{"formula": "tetragonal intermetallic LaMgZnIn₂", "sg": "I4̄m2", "xc": "r²SCAN", "modulus of the magnesium nuclear quadrupole coupling e²Qq/h [MHz]": 5.18, "highest ν_NQR(Mg) [MHz]": 1.55, "principal component of the electric field gradient at the zinc site [×10²¹ V/m²]": -1.68, "η of the EFG at Zn": 0.00, "modulus of the zinc nuclear quadrupole coupling e²Qq/h [MHz]": 4.96, "highest ν_NQR(Zn) [MHz]": 1.49}